Formula, Space group, Method, Attenuation length at a wavelength of 30.4 nm from time-dependent DFT [nm], Reflectivity at 30.4 nm (TDDFT) [%], Reflectivity at 58.4 nm (TDDFT) [%]
Re8OsPt, P-3m1, r2SCAN, 29.1, 0.48, 45.0